First-principles data

crystal & symmetry & method & remark & enthalpy of formation [eV atom⁻¹] \\
\hline
In$_2$Ni$_9$Sb & #164 & hybrid DFT (HSE06) & doubtful: the cell isn't fully relaxed & -0.2 \\
La3BiO6 & R-3 & DFT-PBEsol & - & -2.9 \\
Ge$_3$S$_5$Te & #157 & rVV10 & - & -0.2 \\
β-RuP4 & P-1 & DFT (r2SCAN) & - & -0.5 \\
HgCdSTe & #6 & BEEF-vdW & - & -0.3 \\
HgMgO$_2$ & #166 & LAK & - & -1.6 \\
Pt$_8$W & #139 & PET-OMat-S (machine-learned potential) & - & -0.2 \\
RbTe & #55 & DFT-PBEsol & - & -0.8 \\
ZnSn$_2$O$_3$ & #12 & hybrid DFT (HSE06) & - & -1.0 \\
Al$_3$GaN$_2$As$_2$ & #156 & DFT (r2SCAN) & - & -0.5 \\
Ge$_3$C & #160 & SCAN+rVV10 & - & 0.6 \\
Cd$_5$S$_3$SeTe & #44 & DFT (r2SCAN) & - & -0.7 \\
CdMgCa$_2$Sr$_2$As$_2$Sb$_2$ & #8 & DFT (r2SCAN) & - & -1.1 \\
LaSb2O4I & P4/mmm & DFT (r2SCAN) & - & -2.1 \\
Hf$_3$MgN$_4$ & #221 & RPA@r2SCAN & - & -1.7 \\
defect chalcopyrite Al$_2$CdTe$_4$ & - & DFT-PBEsol & - & -0.4 \\